| Crystal | Symmetry | Functional | Formation energy [eV/atom] |
|---|---|---|---|
| Cd2GeSiP4 | I-4 | r²SCAN | -0.2 |
| InMoO4 | P21/c | r2SCAN+U | -1.9 |